| crystal | space group | case | method | electron work function [eV] |
|---|---|---|---|---|
| RhAg2Zn5(100) slab | No. 139 | thickness t = 5.9 Å | PBEsol | 4.44 |
| In2Sn(001) slab | No. 12 | thickness t = 13.0 Å | r2SCAN | 4.12 |